ferroelectric orthorhombic HfO2, O vacancy, most stable configuration of each charge state
functional: HSE
remark: not checked against measurements
relaxation volume (charge +2, Fermi level at the valence band top): 0.9 Å³
relaxation volume (charge +2, Fermi level at the conduction band bottom): 3.7 Å³
slope of the formation energy with tensile biaxial strain in the (001) plane (charge +2, Fermi level at the valence band top): -70 meV/%
slope of the formation energy with tensile strain under uniaxial stress along [100] (charge +2, Fermi level at the valence band top): -23 meV/%

Ta in Im-3m, Zr on Ta's site
functional: RPBE
remark: the same calculation in PBEsol missed its lab check
relaxation volume: 4.0 Å³
slope of the formation energy with tensile biaxial strain in the (110) plane: -46 meV/%
slope of the formation energy with tensile strain under uniaxial stress along [100]: -11 meV/%

4H-SiC, N replacing C, most stable configuration of each charge state
functional: HSE
remark: not checked against measurements
relaxation volume (charge +1, Fermi level at the valence band top): -2.8 Å³
relaxation volume (charge +1, Fermi level at the conduction band bottom): -2.4 Å³
slope of the formation energy with tensile biaxial strain in the (001) plane (charge +1, Fermi level at the valence band top): 34 meV/%
slope of the formation energy with tensile strain under uniaxial stress along [100] (charge +1, Fermi level at the valence band top): 13 meV/%

cubic Y2O3, O vacancy, most stable configuration of each charge state
functional: r²SCAN
remark: not checked against measurements
relaxation volume (charge 0): 1.5 Å³
slope of the formation energy with tensile biaxial strain in the (001) plane (charge 0, minimum over orientations): -21 meV/%
slope of the formation energy with tensile biaxial strain in the (001) plane (charge 0, maximum over orientations): -6 meV/%
slope of the formation energy with tensile strain under uniaxial stress along [110] (charge 0, minimum over orientations): -13 meV/%
slope of the formation energy with tensile strain under uniaxial stress along [110] (charge 0, maximum over orientations): 3 meV/%